Compound & Space group & Method & Crystal density [g cm⁻³] \\
\hline
Rh$_{2}$InYO$_{6}$ & Pmc2$_{1}$, No. 26 & revTPSS & 7.48 \\